DFT results

Calculations on the (110) surface of PdAu3Al [C2/m] (11.4 Å film) with HSE06 yield a density of states within about 0.2 eV of the Fermi energy of 0.245 states/eV per atom. Calculations on Ag₈In₃(110) surface [C2/m, #12] (3.7 Å film) with HISS yield a density of states within about 0.2 eV of the Fermi energy of 0.364 states/eV per atom. With HSE06, we obtain for Hf₃Se(110) surface [I4̄, #82] (15.3 Å film) a density of states within about 0.2 eV of the Fermi energy of 0.599 states/eV per atom. Calculations on ScPtGaAl [Cmc21] with HSE06 yield a density of states within about 0.2 eV of the Fermi energy of 0.283 states/eV per atom.